DFT results

| crystal | space group | case | method | result |
|---|---|---|---|---|
| Si3C2Ge | P3m1 | - | LDA | electronic DOS in a window of about ±0.4 eV centered on the Fermi energy 0.191 states/eV per atom |
| Hf5ScFeSb2 | Amm2 | - | PBEsol | electronic DOS in a window of about ±0.4 eV centered on the Fermi energy 0.769 states/eV per atom; ΔH_mix relative to Sc6FeSb2 (P-62m) and Hf6FeSb2 (P-62m) 33.91 meV per atom |
| SnPtSe4 | P-3m1 | Sn_Se (q = 0) center (next to 3 Pt), 24 atoms/cell | r2SCAN | electronic DOS in a window of about ±0.4 eV centered on the Fermi energy 0.264 states/eV per atom |
| GeIn2Te4 | - | two-dimensional structure | MS2 | electronic DOS in a window of about ±0.4 eV centered on the Fermi energy 0.246 states/eV per atom |